First-principles data

Calculations on wurtzite Al0.83Sc0.17N with Gd on 2.08% of the cation sites (stress-free, one quasi-random Al39Sc8GdN48 cell, uniform polarization reversal through the layered hexagonal structure) with r²SCAN+rVV10 (remark: not checked against measurements) yield a switching barrier of 157.1 meV per formula unit and an energy of the reversed state relative to the start, with the dopants left in place of 1.7 meV per formula unit.
Calculations on Pca2₁ HfO2 with In on 12.5% and Ta on 12.5% of the cation sites (stress-free, one quasi-random Hf24In4Ta4O64 cell, uniform polarization reversal through the tetragonal structure) with HSE06 on r²SCAN+rVV10 geometries (remark: not checked against measurements; the tetragonal structure is no minimum here, so the path may pass by others) yield a switching barrier of 70.1 meV per formula unit.
Calculations on wurtzite-type GaN with boron substituted on 4.17% of the cation sites ((0001) film at -3% biaxial strain, one quasi-random Ga46B2N48 cell, uniform polarization reversal through the layered hexagonal structure) with r2SCAN meta-GGA (remark: not checked against measurements) yield a switching barrier of 615.1 meV per formula unit and an energy of the reversed state relative to the start, with the dopants left in place of 0.0 meV per formula unit.
With r2SCAN meta-GGA, we obtain for wurtzite GaN with Lu on 16.7% of the cation sites ((0001) film at +2% biaxial strain, one quasi-random Ga40Lu8N48 cell, lowest unconstrained path found for polarization reversal in 48 formula units) (remark: not checked against measurements) a switching barrier of 83.0 meV per formula unit.
With DFT-LDA, we obtain for wurtzite-type AlN with scandium substituted on 16.7% of the cation sites ((0001) film at -1% biaxial strain, one quasi-random Al40Sc8N48 cell, lowest unconstrained path found for polarization reversal in 48 formula units) (remark: not checked against measurements) a switching barrier of 85.4 meV per formula unit.
Calculations on wurtzite GaN alloyed with Be at 4.17% of the metal sites and O at 4.17% of the non-metal sites (stress-free, one quasi-random Ga46Be2N46O2 cell, uniform polarization reversal through the layered hexagonal structure) with HSE06 on r²SCAN+rVV10 geometries (remark: not checked against measurements) yield a switching barrier of 465.6 meV per formula unit.
Calculations on polar orthorhombic (Pca21) Hf0.5Zr0.5O2 with Fe on 6.25% of the cation sites and compensating vacancies on 1.56% of the O sites (stress-free, one quasi-random Hf15Zr15Fe2O63 cell, lowest unconstrained path found for polarization reversal in 32 formula units) with r2SCAN meta-GGA (remark: not checked against measurements) yield a switching barrier of 38.4 meV per formula unit.
With GGA-PBEsol, we obtain for Zn/Ta co-substituted wurtzite GaN with cation-site fractions of 33.3% Zn and 16.7% Ta (stress-free, one quasi-random Ga24Zn16Ta8N48 cell, uniform polarization reversal through the layered hexagonal structure) (remark: not checked against measurements) a switching barrier of 196.8 meV per formula unit, an energy of the reversed state relative to the start, with the dopants left in place of -6.5 meV per formula unit and a spontaneous polarization (half the charge switched along c) of 121.4 μC/cm².
Calculations on wurtzite-type Al0.75Sc0.25N with yttrium substituted on 16.7% of the cation sites ((0001) film at +1% biaxial strain, one quasi-random Al28Sc12Y8N48 cell, lowest unconstrained path found for polarization reversal in 48 formula units) with r2SCAN meta-GGA (remark: not checked against measurements) yield a switching barrier of 41.8 meV per formula unit.
With DFT-LDA, we obtain for polar orthorhombic Hf0.5Zr0.5O2 (space group 29) with a cation-site Ce fraction of 6.25% ((111) film at -2% biaxial strain, one quasi-random Hf15Zr15Ce2O64 cell, uniform polarization reversal with the polar and spacer layers swapping roles) (remark: not checked against measurements) a switching barrier of 30.4 meV per formula unit, an energy of the reversed state relative to the start, with the dopants left in place of -1.1 meV per formula unit and a spontaneous polarization (half the charge switched along c) of 56.0 μC/cm².
Calculations on In-doped polar orthorhombic Hf0.5Zr0.5O2 (Pca2₁) with In on 12.5% of cation sites and charge-compensating vacancies on 3.12% of O sites (stress-free, one quasi-random Hf14Zr14In4O62 cell, uniform polarization reversal through the tetragonal structure) with DFT-LDA (remark: not checked against measurements; the tetragonal structure is distorted) yield a switching barrier of 25.6 meV per formula unit, an energy of the reversed state relative to the start, with the dopants left in place of 10.1 meV per formula unit and a spontaneous polarization (half the charge switched along c) of 41.5 μC/cm².
Calculations on polar orthorhombic (space group No. 29) HfO2 co-substituted with Al (6.25% of cation sites) and Ce (3.12% of cation sites) plus compensating O-site vacancies (1.56% of O sites) (stress-free, one quasi-random Hf29Al2CeO63 cell, uniform polarization reversal with oxygen crossing the cation planes, through Pbcm) with r2SCAN meta-GGA (remark: not checked against measurements; includes an atom's hop to another site) yield a switching barrier of 180.2 meV per formula unit, an energy of the reversed state relative to the start, with the dopants left in place of 14.3 meV per formula unit and a spontaneous polarization (half the charge switched along c) of 77.1 μC/cm².
With HSE06 on r²SCAN+rVV10 geometries, we obtain for wurtzite-type Al0.67Sc0.33N with boron substituted on 4.17% of the cation sites (stress-free, one quasi-random Al30Sc16B2N48 cell, lowest unconstrained path found for polarization reversal in 48 formula units) (remark: not checked against measurements) a switching barrier of 45.4 meV per formula unit.
With HSE06 on r²SCAN+rVV10 geometries, we obtain for polar orthorhombic (space group No. 29) HfO2 co-substituted with Al (12.5% of cation sites) and Ti (6.25% of cation sites) plus compensating O-site vacancies (3.12% of O sites) (stress-free, one quasi-random Hf26Al4Ti2O62 cell, lowest unconstrained path found for polarization reversal in 32 formula units) (remark: not checked against measurements; the polar phase is strongly distorted; the path passes a structure below both polar states) a switching barrier of 12.2 meV per formula unit.
Calculations on wurtzite-type Al0.75Sc0.25N containing Si at 12.5% of cation sites and charge-balancing cation vacancies at 4.17% of cation sites (stress-free, one quasi-random Al28Sc12Si6N48 cell, uniform polarization reversal through the layered hexagonal structure) with HSE06 on r²SCAN+rVV10 geometries (remark: not checked against measurements) yield a switching barrier of 178.4 meV per formula unit.
With DFT-LDA, we obtain for polar orthorhombic ZrO2 (space group 29) with a cation-site Si fraction of 6.25% (stress-free, one quasi-random Zr30Si2O64 cell, lowest unconstrained path found for polarization reversal in 32 formula units) (remark: not checked against measurements; the path passes a structure below both polar states) a switching barrier of 1.0 meV per formula unit.
With r²SCAN+rVV10, we obtain for wurtzite-type AlN with lutetium substituted on 4.17% of the cation sites (stress-free, one quasi-random Al46Lu2N48 cell, lowest unconstrained path found for polarization reversal in 48 formula units) (remark: not checked against measurements) a switching barrier of 86.0 meV per formula unit.
With GGA-PBEsol, we obtain for polar Pca2₁ ZrO2 with cation-site Ga and anion-site F fractions of 3.12% and 1.56% respectively (stress-free, one quasi-random Zr31GaO63F cell, uniform polarization reversal with the polar and spacer layers swapping roles) (remark: not checked against measurements; the band's highest image may be no saddle; another path to the same state is lower) a switching barrier of 100.7 meV per formula unit.
Calculations on Ca/Si co-substituted wurtzite AlN with cation-site fractions of 8.33% Ca and 8.33% Si (stress-free, one quasi-random Al40Ca4Si4N48 cell, lowest unconstrained path found for polarization reversal in 48 formula units) with GGA-PBEsol (remark: not checked against measurements) yield a switching barrier of 76.1 meV per formula unit.
With HSE06 on r²SCAN+rVV10 geometries, we obtain for polar orthorhombic Hf0.5Zr0.5O2 (space group 29) with a cation-site Ti fraction of 6.25% (stress-free, one quasi-random Hf15Zr15Ti2O64 cell, uniform polarization reversal through the tetragonal structure) (remark: not checked against measurements) a switching barrier of 50.6 meV per formula unit.
With r²SCAN+rVV10, we obtain for wurtzite-type AlN with lutetium substituted on 25% of the cation sites (stress-free, one quasi-random Al36Lu12N48 cell, uniform polarization reversal through the layered hexagonal structure) (remark: not checked against measurements) a switching barrier of 191.9 meV per formula unit, an energy of the reversed state relative to the start, with the dopants left in place of 7.8 meV per formula unit and a spontaneous polarization (half the charge switched along c) of 115.1 μC/cm².
Calculations on Gd-doped polar orthorhombic Hf0.5Zr0.5O2 (Pca2₁) with Gd on 6.25% of cation sites and charge-compensating vacancies on 1.56% of O sites ((001) film at 0% biaxial strain, one quasi-random Hf15Zr15Gd2O63 cell, uniform polarization reversal through the tetragonal structure) with HSE06 on r²SCAN+rVV10 geometries (remark: not checked against measurements) yield a switching barrier of 48.0 meV per formula unit.
Calculations on wurtzite Al0.75Sc0.25N in which Be replaces 18.8% of the cations and 6.25% of the N sites are left vacant for charge compensation (stress-free, one quasi-random Al27Sc12Be9N45 cell, uniform polarization reversal through the layered hexagonal structure) with r2SCAN meta-GGA (remark: not checked against measurements) yield a switching barrier of 100.9 meV per formula unit, an energy of the reversed state relative to the start, with the dopants left in place of 7.4 meV per formula unit and a spontaneous polarization (half the charge switched along c) of 91.9 μC/cm².
With HSE06 on r²SCAN+rVV10 geometries, we obtain for wurtzite AlN alloyed with Hf at 8.33% of the metal sites and C at 8.33% of the non-metal sites (stress-free, one quasi-random Al44Hf4C4N44 cell, lowest unconstrained path found for polarization reversal in 48 formula units) (remark: not checked against measurements) a switching barrier of 84.9 meV per formula unit.
With GGA-PBEsol, we obtain for polar orthorhombic (Pca21) Hf0.5Zr0.5O2 with La on 6.25% of the cation sites and compensating vacancies on 1.56% of the O sites ((111) film at -1% biaxial strain, one quasi-random Hf15Zr15La2O63 cell, uniform polarization reversal through the tetragonal structure) (remark: not checked against measurements; the tetragonal structure is distorted) a switching barrier of 57.7 meV per formula unit, an energy of the reversed state relative to the start, with the dopants left in place of 43.8 meV per formula unit and a spontaneous polarization (half the charge switched along c) of 48.9 μC/cm².
With HSE06 on r²SCAN+rVV10 geometries, we obtain for polar orthorhombic (Pca21) HfO2 with Ba on 3.12% of the cation sites and compensating vacancies on 1.56% of the O sites ((111) film at -1% biaxial strain, one quasi-random Hf31BaO63 cell, uniform polarization reversal through the tetragonal structure) (remark: not checked against measurements) a switching barrier of 72.3 meV per formula unit.
With DFT-LDA, we obtain for polar orthorhombic (Pca21) ZrO2 with Sc on 6.25% of the cation sites and compensating vacancies on 1.56% of the O sites ((111) film at -2% biaxial strain, one quasi-random Zr30Sc2O63 cell, lowest unconstrained path found for polarization reversal in 32 formula units) (remark: not checked against measurements; its saddle is one of uniform reversal) a switching barrier of 12.3 meV per formula unit.
With DFT-LDA, we obtain for wurtzite-type GaN with scandium substituted on 8.33% of the cation sites (stress-free, one quasi-random Ga44Sc4N48 cell, lowest unconstrained path found for polarization reversal in 48 formula units) (remark: not checked against measurements) a switching barrier of 108.9 meV per formula unit.
Calculations on Zn/V co-substituted wurtzite AlN with cation-site fractions of 4.17% Zn and 2.08% V (stress-free, one quasi-random Al45Zn2VN48 cell, uniform polarization reversal through the layered hexagonal structure) with r²SCAN+rVV10 (remark: not checked against measurements) yield a switching barrier of 213.8 meV per formula unit, an energy of the reversed state relative to the start, with the dopants left in place of 1.3 meV per formula unit and a spontaneous polarization (half the charge switched along c) of 134.4 μC/cm².
With GGA-PBEsol, we obtain for polar orthorhombic (space group No. 29, Pca2_1) Hf0.5Zr0.5O2 containing Nb on 12.5% of cation sites and compensating cation-site vacancies on 3.12% of cation sites (stress-free, one quasi-random Zr14Hf13Nb4O64 cell, lowest unconstrained path found for polarization reversal in 32 formula units) (remark: not checked against measurements) a switching barrier of 40.8 meV per formula unit.
With r²SCAN+rVV10, we obtain for polar orthorhombic (Pca21) ZrO2 with Sn on 6.25% of the cation sites and uncompensated vacancies on 1.56% of the O sites (stress-free, one quasi-random Zr30Sn2O63 cell, uniform polarization reversal with the polar and spacer layers swapping roles) (remark: not checked against measurements) a switching barrier of 45.1 meV per formula unit, an energy of the reversed state relative to the start, with the dopants left in place of 20.5 meV per formula unit and a spontaneous polarization (half the charge switched along c) of 49.9 μC/cm².
Calculations on Y-doped polar orthorhombic Hf0.5Zr0.5O2 (Pca2₁) with Y on 6.25% of cation sites and charge-compensating vacancies on 1.56% of O sites ((001) film at +2% biaxial strain, one quasi-random Hf15Zr15Y2O63 cell, uniform polarization reversal with oxygen crossing the cation planes, through Pbcm) with r²SCAN+rVV10 (remark: not checked against measurements) yield a switching barrier of 152.4 meV per formula unit, an energy of the reversed state relative to the start, with the dopants left in place of 4.5 meV per formula unit and a spontaneous polarization (half the charge switched along c) of 69.1 μC/cm².